DFT results

Al6SbAs4P in Cm was studied in r²SCAN, where its bulk modulus equals 74 GPa. ordered PbSe0.75S0.25 in Pm-3m was studied in GGA-PBE, where its bulk modulus equals 48 GPa.